Simulation summary

face-centered cubic gold, (001) surface, 8.3 Å thin film by r2SCAN meta-GGA -> work function 5.05 eV [lab value: work function 5.47 eV (fcc, single crystal, (001) face)]
InGaO3 in R3c by DFT-LDA (remark: doubtful: it includes the strain energy of another functional's geometry) -> energy of mixing from In2O3 and Ga2O3 in the R-3c structure 19.96 meV/atom
GeSi2 in P3m1, P substituting for Si (next to 4 Si), 1 in 16 by MS2 (remark: doubtful: it includes the strain energy of another functional's geometry) -> substitution energy 0.47 eV
Al2CS in R3m, (11-20) surface, 6.9 Å thin film by DFT (PBE) -> electron affinity 3.72 eV
carbon dioxide in P3121, (0001) surface, 4.6 Å thin film by DFT (PBE) -> ionization potential 9.36 eV
Ga4Al3As7 in P1 by DFT-LDA -> lattice constant a 3.988 Å, lattice constant b 6.900 Å, lattice constant c 11.94 Å
As in Cmce, sheet, 5 layers by r²SCAN+D3(BJ) -> ionization potential 4.47 eV
Pd2GeSi in Pmn21, (100) surface, 6.9 Å thin film by r2SCAN meta-GGA -> density of states within about 0.2 eV of the Fermi level 0.335 states/eV per atom